We ran LAK on r2SCAN geometries on a Ga atom (neighbours O at 1.79, 1.89 and 1.90 Å; nearest metal Ga at 2.98 Å; 1.7 Å from the defect) with the most spin in its sphere at an O vacancy (charge +1; the missing O was bonded to 1 In, 1 Ga and 2 Zn; nearest metals Ga at 1.7 Å, In at 2.4 Å, Zn at 2.4 Å, Zn at 2.9 Å and Zn at 3.4 Å) in non-crystalline InGaZnO4 formed by cooling at 270 kelvin per picosecond (remark: not checked against measurements; a learned potential made the glass; the structure isn't a minimum in HSE06; the isotropic part lacks core polarization; this form is never the stable one in HSE06) and found that its ⁶⁹Ga isotropic hyperfine coupling constant is 1523 MHz, its ⁶⁹Ga principal HFCC (smallest in magnitude) is 1454 MHz, its gallium-69 principal hyperfine parameter A of intermediate magnitude is 1460 MHz and its principal ⁶⁹Ga hyperfine coupling constant of largest magnitude is 1655 MHz.
When a Ga atom (neighbours O at 1.82, 1.89 and 1.92 Å; nearest metal Ga at 3.10 Å; 1.92 Å from the defect) with the most spin in its sphere at an O vacancy (charge +1; the missing O was bonded to 3 Ga; nearest metals Ga at 1.9 Å, Ga at 2.0 Å, Ga at 2.2 Å, Ga at 3.1 Å and Ga at 3.3 Å) in amorphous Ga2O3 is calculated with r²SCAN (remark: not checked against measurements; a learned potential made the glass; this method's Ga and In couplings were 30 to 70% too small in two measured radicals; the isotropic part lacks core polarization; this form is never the stable one in HSE06), the ⁶⁹Ga isotropic hyperfine coupling constant is 2682 MHz, the ⁶⁹Ga principal HFCC (smallest in magnitude) is 2611 MHz, the gallium-69 principal hyperfine parameter A of intermediate magnitude is 2612 MHz and the principal ⁶⁹Ga hyperfine coupling constant of largest magnitude is 2823 MHz.